Simulation summary

| Crystal | Symmetry | Case | Method | Remark | Result |
|---|---|---|---|---|---|
| TiZrSi$_2$ | Pmmm, No. 47 | at 12 GPa | LDA (VWN) | - | mean density of states in a window of roughly ±0.2 eV centred on E$_F$ 0.490 states/eV per atom; mean Fermi speed 5.128 10⁵ m/s |
| Al2SeS | - | sheet | PBEsol | - | a-axis length 3.628 Å; average nearest-neighbor distance ⟨d$_{NN}$⟩ 2.380 Å; geometric thickness (center to center of the outermost atoms) 4.831 Å; minimum distance from Se to its nearest neighbors 2.423 Å; longest Se bond length in the first coordination shell 2.423 Å |
| 1T-PdTe$_2$ | - | - | PET-MAD-S 1.6 (machine-learned potential) | - | lowest zone-center optical phonon frequency (negative if imaginary) 79.58 cm-1 |
| Cd$_2$RuLi | Fm$\bar{3}$m, No. 225 | - | r²SCAN | doubtful | mean density of states in a window of roughly ±0.2 eV centred on E$_F$ 0.539 states/eV per atom |